DFT results

When CoGeNi2Si2 (Pm) is calculated with PET-OMat-S (machine-learned potential), the heat of formation is -0.35 eV atom⁻¹.

We ran r²SCAN+D3(BJ) on Se4TaW (P-6m2) and found that its heat of formation is -0.76 eV atom⁻¹.

We ran DFT (LDA) on GeRu2SiY2 (Pmn2_1) (remark: doubtful: it includes the strain energy of another functional's geometry) and found that its heat of formation is -0.79 eV atom⁻¹.

When CGeSiSn (P-4m2) is calculated with DFT-PBE, the heat of formation is 0.52 eV atom⁻¹.

When Al2HfO6Sr (P4/mmm) is calculated with DFT-PBE, the heat of formation is -2.92 eV atom⁻¹.

We ran revTPSS on LaScInN3 (Imm2) (remark: doubtful: it includes the strain energy of another functional's geometry) and found that its heat of formation is -0.93 eV atom⁻¹.

When CoHfNiSi2 (Cmme) is calculated with DFT-PBEsol, the heat of formation is -0.83 eV atom⁻¹.

When defect chalcopyrite Al2HgS4 is calculated with SCAN (remark: doubtful: it includes the strain energy of another functional's geometry), the heat of formation is -1.00 eV atom⁻¹.

We ran PET-OMAD-S (machine-learned potential) on Zr2Cd (I4/mmm) and found that its heat of formation is -0.15 eV atom⁻¹.

We ran DFT (LDA) on Pb7S2Se5 (C2/m) (remark: doubtful: it includes the strain energy of another functional's geometry) and found that its heat of formation is -0.55 eV atom⁻¹.

We ran DFT-PBEsol on B5CHf2Zr4 (P3m1) and found that its heat of formation is -0.50 eV atom⁻¹.

We ran DFT-PBEsol on FeMnPd6 (P4/mmm) (remark: doubtful: it includes the strain energy of another functional's geometry) and found that its heat of formation is -0.14 eV atom⁻¹.

We ran PET-OMAD-S+D3(BJ) (machine-learned potential) on Al3In2N8Sc3 (Cm) (Cm order with 67% unlike pairs) and found that its heat of formation is -1.20 eV atom⁻¹.

When HfZrNbN3 (P3m1) is calculated with r²SCAN+SOC, the heat of formation is -1.65 eV atom⁻¹.

When O5Sn2Zn3 (Imm2) is calculated with AM05, the heat of formation is -1.31 eV atom⁻¹.

When CoCuLaSi2 (I-4m2) is calculated with PET-OMat-S (machine-learned potential), the heat of formation is -0.59 eV atom⁻¹.

When ordered Cs0.5Na1.5Se3 (Cm) is calculated with PET-MAD-S 1.6 (machine-learned potential), the heat of formation is -0.83 eV atom⁻¹.

We ran PET-OMat-S (machine-learned potential) on N2TaZr (P-3m1) and found that its heat of formation is -1.18 eV atom⁻¹.

We ran DFT-PBE on CSiTaTi (P4/mmm) and found that its heat of formation is -0.07 eV atom⁻¹.

When N5Nb4V (I4/mmm) is calculated with DFT-PBEsol (remark: doubtful: it includes the strain energy of another functional's geometry), the heat of formation is -1.37 eV atom⁻¹.

We ran PBE+D3(BJ) on W2S3Se (P-3m1) (P-3m1 order with 5% unlike pairs) and found that its heat of formation is -0.84 eV atom⁻¹.

When AlInN4Zr2 (Cmmm) is calculated with DFT-PBEsol, the heat of formation is -1.05 eV atom⁻¹.

We ran DFT-PBEsol on a sheet of stannic oxide (SnO2) and found that its heat of formation is -1.56 eV atom⁻¹.

When CaCu5-type Cu5Sr (P6/mmm) is calculated with DFT-PBEsol, the heat of formation is -0.05 eV atom⁻¹.